First-principles data

r²SCAN predicts that Zn₂CdF₆ [P4₂/mnm] has a magnetic moment of 0.00 μB per atom.
r²SCAN gives Tl2SeO4 [Pnma] a magnetic moment of 0.00 μB per atom.
r²SCAN gives Hg₂Rh₅Mg₄ [I4/mmm] a magnetic moment of 0.00 μB per atom.
r²SCAN predicts that Nd2O3 [Ia-3] (remark: 4f moments left out) has a magnetic moment of 0.00 μB per atom.
r²SCAN predicts that Nb₈NaC₆As₄ [Pm] has a magnetic moment of 0.00 μB per atom.
r²SCAN gives Ru₄WSc₃ [P4/mmm] a magnetic moment of 0.00 μB per atom.
HSE06+D3 gives ScSbO2S [Pnma] a magnetic moment of 0.00 μB per atom.
r²SCAN gives NbS2I2 [C2/m] a magnetic moment of 0.00 μB per atom.
r²SCAN gives GaIn₃Pd₄ [P3₁] a magnetic moment of 0.00 μB per atom.
r²SCAN gives MgSi2B12 [Pbam] a magnetic moment of 0.00 μB per atom.
HSE06 gives Hf₂ThO₆ [Pbcn] a magnetic moment of 0.00 μB per atom.
SCAN predicts that Al₃ScC₃ [Pnma] has a magnetic moment of 0.00 μB per atom.